DFT results

| Formula | Symmetry | Case | Theory | Remark | Result |
|---|---|---|---|---|---|
| rhombohedral PdRuF₆ (101̄0) | R3̄, No. 148 | 7.2-Å-thick slab | HSE | doubtful | calculated band gap 1.2 eV |
| rhombohedral Pd₆AuIn₈ | R3̄, No. 148 | - | WC | - | density of states within about 0.4 eV of the Fermi level 0.366 states/eV per atom |
| InAuCuBi | P3m1 | (11-20) surface, 4.3 Å film | DFT-LDA | - | work function 4.7 eV |
| monoclinic Sc₃In₂Se₆ (0 1 0) | C2/m, No. 12 | 5.8-Å-thick slab | HSE | - | density of states within about 0.2 eV of the Fermi level 0.671 states/eV per atom |